{"formula": "freestanding (101)-oriented HfO₂ thin film 8 cation layers thick, cut from the ferroelectric orthorhombic Pca2_1 phase", "case": "polar axis c, at +1.5% biaxial strain, with 1 × (OH⁻ added on the positive face and H⁺ added on the negative face) per 37 Å² cell", "xc": "HSE06 on r2SCAN+rVV10 geometries", "remark": "not checked against measurements; sensitive to the arrangement of H; the k-mesh can miss a band edge", "ionisation potential at the positive polar surface [eV]": 7.70, "ionization potential of the negatively polarized surface [eV]": 5.86, "EA (positive polar face) [eV]": 3.30, "electron affinity (EA) on the face with negative polarisation charge [eV]": 1.46, "theoretical energy gap (counting any surface states) [eV]": 4.40}